First-principles data

According to r2SCAN+rVV10, LaY2P (R-3m) has a distance between the nearest yttrium and phosphorus atoms of 2.75 Å and a first-neighbor distance r(La–La) of 3.85 Å.
According to r2SCAN+rVV10, Si2NCl5 (P21/c) has an effective mass of electrons at an angle of 21° to the crystallographic a axis of 0.58 mₑ, an electron m* (∥ b) of 0.62 mₑ and a me* (21° from c*) of 0.87 mₑ.
At the r2SCAN+rVV10 level, ordered TaTe0.5S1.5 (Imm2) shows a mean Ta Bader volume of 13.4 Å^3, a mean Te Bader volume of 30.6 Å^3 and a mean S Bader volume of 24.1 Å^3.
According to r2SCAN meta-GGA, Rb2Pu3AsO12 (P1) has a calculated bandgap of 0.56 eV.
At the r2SCAN meta-GGA level, MgCu5Ge2 (P4/mmm) shows a Vzz at the Mg nucleus of 0.02 ×10²¹ V/m².
According to r2SCAN+rVV10 shifted to the HSE06 gap, ordered In2Se0.5S2.5 (Pmmn) has a calculated absorption threshold measured from the band-gap energy of 0.21 eV, an E_onset (direct absorption, α = 10/μm) of 3.02 eV, a direct contribution to the absorption coefficient at 589 nm of 3.5 per μm and a theoretical maximum power conversion efficiency of a 0.5 μm thick solar cell from direct absorption of 26.6 %.
At the r2SCAN meta-GGA level, K2TlScF6 (R-3) shows a calculated direct gap Eg^dir of 5.29 eV and a bandgap calculated with spin–orbit coupling (SOC) of 5.01 eV.
At the r2SCAN+rVV10 level, AgC4N3 (Ima2) shows a ∂Eg/∂p of -62.9 meV/GPa, a calculated band gap volume deformation potential of 1.34 eV, a calculated dE_g^dir/d ln V of 1.34 eV and a bulk modulus B of 21.2 GPa.
According to r2SCAN meta-GGA, BaRh3As2 (C2/m) has an unscreened Drude plasma energy of 2.58 eV, a minimum principal-axis bare plasma energy ħω_p,min of 1.53 eV, a lowest bulk plasmon energy of 12.49 eV, a −ε1/ε2 at 633 nm of 0.18, a solar absorptance αs (opaque) of 45 % and a luminous transmittance of a 10 nm thick film of 31 %.
At the r2SCAN+rVV10 level, TlPdPaSe3 (Cmcm) shows a V/N of 25.2 Å3/atom.
At the r2SCAN+rVV10 level, Al2P4S13 (P-1) shows a hole DOS effective mass of 4.6 mₑ, a hole effective density of states (Nv) at 300 K of 2.5e+20 cm^-3 and a ΔE(VB1–VB2) of 0.01 eV.
According to r2SCAN meta-GGA, YbCd3O4 (Cmmm) has a reflectance dip wavelength of 720 nm and a dip reflectance of 4 %.